First-principles data

- amorphous SiOₓ with x = 1.75 (modelled as Si40O70), one NH3 molecule: transition-state theory on r2SCAN on r2SCAN+rVV10 geometries (remark: not checked against measurements; the glass is a bond-switching model; may hold only below about 10^3 Pa; uncertain by an order of magnitude or more; a real film may be far more permeable; in some cells a lower path may be missing) log10 of the permeability in mol/(m s Pa) (dilute gas, 25 °C, median over 5 cells) -29.4
- amorphous SiO2 with one OH group to six Si (modelled as Si36O75H6), one NH3 molecule, at one cell's bottleneck, centred 2.04 Å from the nearest atom of the undisturbed glass, closest contact H to O 2.18 Å: transition-state theory on r2SCAN+rVV10 (remark: not checked against measurements; the glass is a bond-switching model; may hold only below about 10^-1 Pa; one of the path's saddles is unconfirmed, so the barrier may be too low; a lower path may be missing; uncertain by an order of magnitude or more; a real film may be far more permeable) log10 of the permeability in mol/(m s Pa) (that cell's, dilute gas, 25 °C) -13.8
- a-Y2Si2O7, one Ne atom, at one cell's bottleneck, in a ring of 2 Y, 3 Si and 5 O atoms, centred 1.22 Å from the nearest atom of the undisturbed glass, closest contact Ne to O 2.34 Å: transition-state theory on r2SCAN+rVV10 (remark: not checked against measurements; a learned potential made the glass; bonds of the glass change; uncertain by an order of magnitude or more; a real film may be far more permeable) log10 of the permeability in mol/(m s Pa) (that cell's, dilute gas, 25 °C) -48.9, log10 of the permeability in mol/(m s Pa) (that cell's, dilute gas, 200 °C) -36.1, log10 of the permeability in mol/(m s Pa) (that cell's, dilute gas, 400 °C) -29.5, log10 of the permeability in mol/(m s Pa) (that cell's, dilute gas, 900 °C) -22.9
- a-La2Si2O7, one H2O molecule: transition-state theory on r2SCAN+rVV10 (remark: not checked against measurements; a learned potential made the glass; for the intact gas, which may also react with the glass; uncertain by an order of magnitude or more; a real film may be far more permeable; in some cells what the saddle joins is unconfirmed, or the barrier is only a lower bound for its path, or a lower path may be missing) log10 of the permeability in mol/(m s Pa) (dilute gas, 200 °C, median over 5 cells) -24.7, log10 of the permeability in mol/(m s Pa) (dilute gas, 400 °C, median over 5 cells) -22.3, log10 of the permeability in mol/(m s Pa) (dilute gas, 900 °C, median over 5 cells) -19.7
- a-GeS2, one triplet O2 molecule, at the bottleneck in one periodic cell, closest contact 3.06 Å between O of the gas and S of the glass, opening centred 2.51 Å from the nearest atom of the undisturbed structure: transition-state theory on r2SCAN+rVV10 (remark: not checked against measurements; a learned potential made the glass; the search can miss sites where the gas takes an electron or reacts; uncertain by an order of magnitude or more; a real film may be far more permeable) log10 of the permeability in mol/(m s Pa) (that cell's, dilute gas, 25 °C) -20.3, log10 of the permeability in mol/(m s Pa) (that cell's, dilute gas, 200 °C) -18.2, log10 of the permeability in mol/(m s Pa) (that cell's, dilute gas, 400 °C) -17.1
- H12Si108 model of a-Si:H with 10% H, one CH4 molecule, at one cell's bottleneck, in a ring of 10 Si atoms, centred 2.05 Å from the nearest atom of the undisturbed glass, closest contact H to Si 1.78 Å: transition-state theory on r2SCAN+rVV10 (remark: not checked against measurements; a learned potential made the glass; bonds of the glass change; a lower path may be missing; uncertain by an order of magnitude or more; a real film may be far more permeable) log10 of the permeability in mol/(m s Pa) (that cell's, dilute gas, 25 °C) -101.0, log10 of the permeability in mol/(m s Pa) (that cell's, dilute gas, 200 °C) -69.4, log10 of the permeability in mol/(m s Pa) (that cell's, dilute gas, 400 °C) -53.4
- a-Ga2O3, one N2 molecule: transition-state theory on PBE0-D3(BJ) on r2SCAN+rVV10 geometries (remark: not checked against measurements; a learned potential made the glass; for the intact gas, which may also react with the glass; uncertain by an order of magnitude or more; a real film may be far more permeable; in some cells one of the path's saddles is unconfirmed, so the barrier may be too low, or a lower path may be missing, or the barrier is only a lower bound for its path) log10 of the permeability in mol/(m s Pa) (dilute gas, 25 °C, median over 5 cells) -92.0, log10 of the permeability in mol/(m s Pa) (dilute gas, 200 °C, median over 5 cells) -63.8, log10 of the permeability in mol/(m s Pa) (dilute gas, 400 °C, median over 5 cells) -49.4
- a-As2Se3, one H2O molecule, at the bottleneck in one periodic cell, closest contact 2.32 Å between H of the gas and Se of the glass, opening centred 1.99 Å from the nearest atom of the undisturbed structure: transition-state theory on r2SCAN+rVV10 (remark: not checked against measurements; a learned potential made the glass; one of the path's saddles is unconfirmed, so the barrier may be too low; a lower path may be missing; uncertain by an order of magnitude or more; a real film may be far more permeable) log10 of the permeability in mol/(m s Pa) (that cell's, dilute gas, 200 °C) -19.1, log10 of the permeability in mol/(m s Pa) (that cell's, dilute gas, 400 °C) -17.9
- a-MgAl2O4, one Ar atom, at one cell's bottleneck, in a ring of 4 Al, 1 Mg and 5 O atoms, centred 1.36 Å from the nearest atom of the undisturbed glass, closest contact Ar to O 2.37 Å: transition-state theory on r2SCAN+rVV10 (remark: not checked against measurements; a learned potential made the glass; bonds of the glass change; a lower path may be missing; uncertain by an order of magnitude or more; a real film may be far more permeable) log10 of the permeability in mol/(m s Pa) (that cell's, dilute gas, 25 °C) -97.4, log10 of the permeability in mol/(m s Pa) (that cell's, dilute gas, 200 °C) -66.8, log10 of the permeability in mol/(m s Pa) (that cell's, dilute gas, 400 °C) -51.2